First-principles data

DD-PBE0 on HSE06 geometries predicts that interstitial Zr in monoclinic ZrO2 (space group P21/c) (charge +1, spin 1/2, about C1 symmetry, nucleus: Zr with 7 O at 2.13 to 2.29 Å and 1 Zr at 2.76 Å, 2.76 Å from the atom with the most spin) (remark: not checked against measurements) has a quadrupole coupling eQVzz/h of ⁹¹Zr of 25.8 MHz.

HSE predicts that an oxygen divacancy in HZO (space group Pc) (polar orthorhombic phase, Hf and Zr in alternate (001) planes, charge -1, spin 1/2, on the O site with 2 Hf and 2 Zr at a mean 2.19 Å and the O site with 2 Hf and 2 Zr at a mean 2.19 Å, about C1 symmetry, nucleus: Zr with 6 O at 2.07 to 2.24 Å, 3.4 Å from the atom with the most spin) (remark: not checked against measurements; this charge is never the stable one) has a quadrupole coupling eQVzz/h of ⁹¹Zr of -35.0 MHz and a field-gradient asymmetry η of 0.24.